Calculated properties

1. (Bi, F) co-doped anatase TiO2 (1 Bi_Ti + 1 F_O in 16 f.u.), minimum-energy configuration among those sampled, fully optimized, Pm symmetry, axes as in undistorted anatase, ordered a ≤ b: DFT-PBEsol (remark: not checked against measurements; functionals give different space groups; includes local shifts around the defects) average polar displacement of Ti along a 0.011 Å, mean Ti polar displacement along the b axis 0.000 Å, site-averaged Ti polar displacement δc 0.006 Å
2. Ba-doped SrTiO3 perovskite (4 Ba replacing Sr per 8 f.u.), one quasi-random cell, (110) film clamped to the lattice of SrRuO3, space group Cc, pseudocubic axes a ≤ b: DFT-PBEsol (remark: not checked against measurements; functionals give different space groups; for one orientation of the dopants; omits the quantum motion that keeps real SrTiO3 non-polar; includes local shifts around the defects) average polar displacement of Ti along a 0.085 Å, mean Ti polar displacement along the b axis 0.085 Å, site-averaged Ti polar displacement δc 0.008 Å
3. rutile-structured TiO2 with Ti-site co-substitution of 1 In and 1 P per 16-f.u. supercell, lowest-energy arrangement identified, zero stress, space group Cm (No. 8), axes of the ideal rutile cell with a ≤ b: DFT-PBEsol (remark: not checked against measurements; undoped rutile TiO2 comes out much too soft; includes local shifts around the defects) average polar displacement of Ti along a 0.034 Å, mean Ti polar displacement along the b axis 0.034 Å, site-averaged Ti polar displacement δc 0.020 Å
4. rutile TiO2 with 1 B for Ti and 1 F for O in 16 formula units, lowest arrangement found, stress-free, space group P1, the ideal rutile cell's axes a ≤ b: DFT (LDA) (remark: not checked against measurements; the rutile cell can't hold a distortion that may lower it; undoped rutile TiO2 comes out much too soft; includes local shifts around the defects) average polar displacement of Ti along a 0.000 Å, mean Ti polar displacement along the b axis 0.026 Å, site-averaged Ti polar displacement δc 0.017 Å
5. perovskite BaTiO3 with 1 Na for Ba and 1 Ta for Ti in 8 formula units, one quasi-random cell, stress-free, space group Cm, pseudocubic axes a ≤ b ≤ c: DFT-PBEsol (remark: not checked against measurements; includes local shifts around the defects) average polar displacement of Ti along a 0.100 Å, mean Ti polar displacement along the b axis 0.100 Å, site-averaged Ti polar displacement δc 0.099 Å
6. Ba-doped SrTiO3 perovskite (4 Ba replacing Sr per 8 f.u.), one quasi-random cell, (111) film at -2% biaxial strain, space group Cc, pseudocubic axes a ≤ b ≤ c: r²SCAN+rVV10 (remark: not checked against measurements; functionals disagree on whether it's polar; for one orientation of the dopants; omits the quantum motion that keeps real SrTiO3 non-polar; includes local shifts around the defects) average polar displacement of Ti along a 0.051 Å, mean Ti polar displacement along the b axis 0.051 Å, site-averaged Ti polar displacement δc 0.052 Å
7. rutile-structured TiO2 with Ti-site co-substitution of 1 Sc and 1 P per 16-f.u. supercell, lowest-energy arrangement identified, zero stress, space group Cm (No. 8), axes of the ideal rutile cell with a ≤ b: DFT-PBEsol (remark: not checked against measurements; functionals disagree on whether it's polar; undoped rutile TiO2 comes out much too soft; includes local shifts around the defects) average polar displacement of Ti along a 0.021 Å, mean Ti polar displacement along the b axis 0.021 Å, site-averaged Ti polar displacement δc 0.022 Å
8. rutile TiO2 with 2 Sc for Ti and 1 W for Ti in 16 formula units, lowest arrangement found, stress-free, space group Cm, the ideal rutile cell's axes a ≤ b: DFT (LDA) (remark: not checked against measurements; the rutile cell can't hold a distortion that may lower it; functionals disagree on how polar it is; undoped rutile TiO2 comes out much too soft; includes local shifts around the defects) average polar displacement of Ti along a 0.013 Å, mean Ti polar displacement along the b axis 0.013 Å, site-averaged Ti polar displacement δc 0.012 Å
9. rutile-structured TiO2 with Ti-site co-substitution of 2 Sc and 1 Mo per 16-f.u. supercell, lowest-energy ordering among those sampled, stress-free, SG Fmm2, parent rutile axes labelled so that a ≤ b: r²SCAN+rVV10 (remark: not checked against measurements; the rutile cell can't hold a distortion that may lower it; functionals give different space groups; undoped rutile TiO2 comes out much too soft; includes local shifts around the defects) average polar displacement of Ti along a 0.021 Å, mean Ti polar displacement along the b axis 0.021 Å, site-averaged Ti polar displacement δc 0.000 Å
10. perovskite (BaTiO3)_8 cell with La occupying 1 and Na occupying 1 of the Ba positions, minimum-energy configuration among those sampled, fully optimized, Cm symmetry, a ≤ b ≤ c in pseudocubic notation: DFT-PBEsol (remark: not checked against measurements; includes local shifts around the defects) average polar displacement of Ti along a 0.072 Å, mean Ti polar displacement along the b axis 0.095 Å, site-averaged Ti polar displacement δc 0.095 Å
11. perovskite BaTiO3 with 1 Ga for Ti and 1 interstitial H in 8 formula units, lowest arrangement found, stress-free, space group P1, pseudocubic axes a ≤ b ≤ c: r²SCAN+rVV10 (remark: not checked against measurements; includes local shifts around the defects) average polar displacement of Ti along a 0.008 Å, mean Ti polar displacement along the b axis 0.108 Å, site-averaged Ti polar displacement δc 0.136 Å
12. anatase polymorph of TiO2 with 1 B and 1 Ta incorporated substitutionally at Ti sites for every 16 formula units, lowest-energy configuration found, zero stress, space group P1, axes of the ideal anatase cell with a ≤ b: DFT-PBEsol (remark: not checked against measurements; includes local shifts around the defects) average polar displacement of Ti along a 0.010 Å, mean Ti polar displacement along the b axis 0.007 Å, site-averaged Ti polar displacement δc 0.004 Å
13. rutile TiO2 supercell of 16 formula units with 1 Ti replaced by Zn and another 1 Zn added interstitially, lowest-energy arrangement identified, zero stress, space group Cm (No. 8), axes of the ideal rutile cell with a ≤ b: DFT (LDA) (remark: not checked against measurements; the rutile cell can't hold a distortion that may lower it; undoped rutile TiO2 comes out much too soft; includes local shifts around the defects) average polar displacement of Ti along a 0.031 Å, mean Ti polar displacement along the b axis 0.011 Å, site-averaged Ti polar displacement δc 0.000 Å, ionic contribution to the polarization based on formal charges 2.5 μC/cm2
14. perovskite BaTiO3 with 4 Sr for Ba and 4 Hf for Ti in 8 formula units, one quasi-random cell, stress-free, space group P1, pseudocubic axes a ≤ b ≤ c: DFT (LDA) (remark: not checked against measurements; includes local shifts around the defects) average polar displacement of Ti along a 0.050 Å, mean Ti polar displacement along the b axis 0.043 Å, site-averaged Ti polar displacement δc 0.053 Å